DFT (r2SCAN) gives the neutral barium vacancy (V_Ba) in Ba4GeP (space group P4/mmm, tetragonal) (24-atom cell) an average outward breathing displacement of the defect's nearest neighbours of -0.151 Å and a maximum host-atom displacement Δr_max of 0.404 Å.
DFT (LDA) predicts that a nickel-for-cobalt substitution (Ni_Co) in Al5Co2Ti (space group I4/mmm, tetragonal) (1 in 8) has a DOS near EF (about ±0.4 eV) of 0.493 states/eV per atom.
r2SCAN+SOC gives a fluorine-for-nitrogen substitution (F_N) (site 1 of 2) in gamma-Nb4N3 (1 in 15) a DOS near EF (about ±0.4 eV) of 0.391 states/eV per atom.
DFT-PBEsol predicts that the (100) surface plane of Rh2FeGe (space group I4/mmm, tetragonal) (4.0 Å film) has a net magnetic moment μ of 0.98 μ_B/atom.
r2SCAN+D3(BJ) predicts that the neutral indium vacancy (V_In) (site 1 of 4) in GaIn4ScN6 (space group Cm, monoclinic) (36-atom cell, from the pure elements) (remark: doubtful: it includes the strain energy of another functional's geometry) has a formation energy E_f of 6.56 eV.
LC-ωPBE gives Zn3CdSTe3 (space group Pmm2, orthorhombic) a calculated widest gap in the density of states around EF of 5.990 eV and a calculated E_LUMO − E_HOMO of 5.990 eV.
DFT-PBEsol gives the (11-20) surface plane of AgNa4I5 (space group R-3m, rhombohedral) (6.7 Å film) a CBM depth below vacuum of 2.67 eV.
DFT (r2SCAN) gives the neutral molybdenum vacancy (V_Mo) in Ir6FeMo (space group P4/mmm, tetragonal) (32-atom cell) (remark: not the ground state) a DOS near EF (about ±0.4 eV) of 0.776 states/eV per atom, a spin polarization around the Fermi energy of 13.14 % and a maximum local spin moment of 3.360 Bohr magnetons.
DFT (r2SCAN) gives the (100) surface of Ga2Al3O8 (space group C2/m) (9.0 Å film) a mean distance to the closest neighbouring atom of 1.824 Å, a distance between the top and bottom atomic planes of the slab of 7.035 Å and a minimum interatomic distance of 1.779 Å.
DFT (r2SCAN) predicts that the (11-20) surface of GaAl4AsSb4 (space group R3m) (8.6 Å film) has a CBM depth below vacuum of 4.05 eV.
TM predicts that the (010) surface of CoPSe (space group Pca21) (11.1 Å film) has a calculated energy gap of 0.64 eV.
DFT-PBEsol predicts that the (110) surface plane of V2Ti2HfN5 (space group I4/mmm, tetragonal) (8.5 Å film) has a γ_surf of 1.31 J m-2.
r2SCAN+D3(BJ)-ATM predicts that TiPd2Sn (space group I4/mmm) has an E_f of -0.64 eV/atom.
hybrid DFT (HSE06) predicts that a (100)-oriented film of NiFeCaAs2 (about 8 Å thick, with Sb for the outermost As) (remark: doubtful) has a work function Φ of 4.07 eV.
DFT (LDA) predicts that a silver-for-cadmium substitution (Ag_Cd) in HgCd3S4 (space group P-43m, cubic) (1 in 12) has a calculated widest gap in the density of states around EF of 0.511 eV and a calculated E_LUMO − E_HOMO of 0.000 eV.
DFT-PBEsol predicts that the (11-20) surface plane of AuK5P2 (space group R-3m, rhombohedral) (11.1 Å film) has a calculated energy gap of 0.24 eV.
hybrid DFT (HSE06) gives IrCo3Ni (space group Cm) a net magnetic moment μ of 1.50 μ_B/atom.
HISS gives a 2D sheet of AlGeTe3 (space group P-31m, trigonal) (2 layers) a CBM depth below vacuum of 3.82 eV.
DFT (LDA) gives a germanium-for-tin substitution (Ge_Sn) in SnCo2Fe4Si (space group P-4m2, tetragonal) (25% Ge) a DOS near EF (about ±0.4 eV) of 0.841 states/eV per atom, a spin polarization around the Fermi energy of -20.56 %, a total spin moment per cell of 39.52 Bohr magnetons and a maximum local spin moment of 2.594 Bohr magnetons.
hybrid DFT (HSE06) gives the (001) surface plane of Rh5Sc6Ge (space group Immm, orthorhombic) (6.8 Å film) (remark: doubtful) a DOS near EF (about ±0.2 eV) of 0.322 states/eV per atom.
hybrid DFT (HSE06) predicts that Bi substituting for Sb in NbSiSb (space group P4/nmm) (1 in 8) has a DOS near EF (about ±0.4 eV) of 0.168 states/eV per atom.
SOGGA gives TiNbTa4Ni2Al16 (space group Fmm2) a DOS near EF (about ±0.4 eV) of 0.496 states/eV per atom.
DFT-PBEsol gives In4PAsSb2 (space group Amm2, orthorhombic) a bulk modulus B of 50 GPa.
PET-OMat-S (machine-learned potential) gives Sr substituting for Ba in BaPt2Zn2 (space group I4/mmm) (1 in 5) a substitution energy of -0.18 eV.
hybrid DFT (HSE06) gives the (11-20) surface plane of LaCaPTe (space group R3m, rhombohedral) (6.5 Å film) a calculated energy gap of 1.19 eV.
DFT (LDA) gives InBaSb (space group Pnma, orthorhombic) (remark: doubtful: it includes the strain energy of another functional's geometry) an E_f of -0.74 eV/atom.
hybrid DFT (HSE06) gives Pd4Cu3Sn2 (space group C2/m) (remark: doubtful: it includes the strain energy of another functional's geometry) an E_f of -0.48 eV/atom.
DFT-PBEsol gives the (110) surface plane of NiRu5Nb4 (space group C2/m, monoclinic) (8.0 Å film) a DOS near EF (about ±0.2 eV) of 0.984 states/eV per atom.
DFT (r2SCAN) gives the (100) surface plane of NiCo5Ir (space group I4mm, tetragonal) (3.8 Å film) a DOS near EF (about ±0.2 eV) of 0.907 states/eV per atom, a spin polarization around the Fermi energy of -59.22 % and a maximum local spin moment of 2.132 Bohr magnetons.
DFT (r2SCAN) predicts that the (100) surface plane of PtCaGeSi2 (space group I4mm, tetragonal) (12.8 Å film) has a work function Φ of 4.15 eV.
r2SCAN+SOC gives the (010) surface plane of K3F2Br (space group Immm, orthorhombic) (13.1 Å film) an ionization energy of 5.26 eV.
B1WC predicts that Al12Ru3Fe (space group Amm2, orthorhombic) (remark: doubtful: it includes the strain energy of another functional's geometry) has a mixing energy relative to FeAl3 and RuAl3 in the P42/mnm structure of 3.993 meV atom⁻¹.